Computed values

When the recoil ejection of Cl from the surface of initially clean asymmetric-dimer Ge(100)-p(2×2) with Cl added to a coverage of 6.3 × 10¹⁴ atoms/cm² (single trajectory, topmost Cl bonded to 1 surface Ge atom and given 4.026 eV of kinetic energy along the outward normal, 1.28 nm² supercell, T = 0 K) is calculated with r2SCAN molecular dynamics, the peak retarding force on the recoiling chlorine atom is 2.43 eV/Å, the height of the Cl atom above its initial position when the force peaks is 0.58 angstrom, the trajectory angle to the surface normal upon detachment of the chlorine is 24 °, the lateral KE of the ejected Cl as it comes clear is 0.06 eV, the kinetic energy of the substrate when Cl clears the surface is 0.19 eV and the max atomic displacement (slab atoms, at the time of Cl escape) is 0.48 angstrom.